{"compound": "Sm3RuO7", "space_group": "#38", "method": "DFT (r2SCAN)", "vibrational Helmholtz energy A_vib at 50 K [meV atom⁻¹]": 59, "vibrational Helmholtz energy A_vib at 100 K [meV atom⁻¹]": 57, "vibrational Helmholtz energy A_vib at 200 K [meV atom⁻¹]": 46, "vibrational Helmholtz energy A_vib at 298 K [meV atom⁻¹]": 27, "vibrational Helmholtz energy A_vib at 600 K [meV atom⁻¹]": -68, "vibrational Helmholtz energy A_vib at 1000 K [meV atom⁻¹]": -251}
{"compound": "CrHfNbO6", "space_group": "#102", "method": "r²SCAN+U and HSE06", "frequency of the strongest IR mode [cm⁻¹]": 313, "maximum IR mode intensity [km/mol]": 2387, "total integrated IR intensity [km/mol]": 13538, "largest ωLO among the polar modes [cm⁻¹]": 794}
{"compound": "BiCoO(PO4)", "space_group": "P21/c", "method": "r²SCAN+U and HSE06", "optical dielectric constant": 3.69, "lattice contribution to the permittivity ε_latt": 9.78, "RI": 1.92, "refractive index anisotropy (Δn)": 0.058, "reflectance in the transparent region below the gap": 0.099, "optical polarizability [Å³ per formula unit]": 11.6}
{"compound": "scandium tantalate (ScTaO4)", "space_group": "#30", "system": "at 300 K", "method": "DFT (r2SCAN)", "lattice heat conductivity [W/m·K]": 9.4, "κ_lat without phonon-isotope scattering [W/m·K]": 9.4, "κL at 100 nm grain size [W/m·K]": 5.8, "lattice contribution to the thermal diffusivity [mm²/s]": 3.5, "CV/V [MJ/(m³ K)]": 2.66, "heat-capacity-weighted phonon–phonon linewidth in per cent of frequency": 1.6}
{"compound": "K3As2Br9", "space_group": "#176", "method": "r²SCAN+rVV10", "formation energy relative to the convex hull [meV atom⁻¹]": 0.0, "E_coh [eV/atom]": 2.73, "ρ [g/cc]": 3.74}
{"compound": "SrO3", "space_group": "Aea2", "method": "DFT (r2SCAN)", "rms vibrational amplitude of Sr in the a direction at 298 K [Å]": 0.123, "√⟨u_b²⟩ of Sr at 298 K [Å]": 0.107, "rms vibrational amplitude of strontium in the c direction at 298 K [Å]": 0.104, "rms vibrational amplitude of O in the a direction at 298 K [Å]": 0.139, "√⟨u_b²⟩ of O at 298 K [Å]": 0.125, "rms vibrational amplitude of oxygen in the c direction at 298 K [Å]": 0.121}
{"compound": "MgCdS2", "space_group": "Cm", "method": "DFT (r2SCAN)", "remark": "signs depend on the cell's orientation", "piezoelectric constant e31 [C m⁻²]": -0.13, "piezoelectric constant e32 [C m⁻²]": 0.29, "piezoelectric constant e33 [C m⁻²]": -0.16, "piezoelectric constant e35 [C m⁻²]": 0.19}
{"compound": "MgFe2O4", "space_group": "Cmcm", "system": "at 300 K", "method": "r²SCAN+U", "third-order force as a percentage of the second-order force for classical thermal displacements": 14, "percentage share of four-phonon interactions in the scattering of heat-conducting phonons": 14, "percent of lattice heat conduction due to interband phonon tunneling": 16}